Calculated properties

YCoNiB₂ in I4̄m2 was studied in r2SCAN, where its 2p orbital population per B atom (occupied states) equals 2.6 and its B 2p-band center vs. E_F (occupied states) equals -3.73 eV.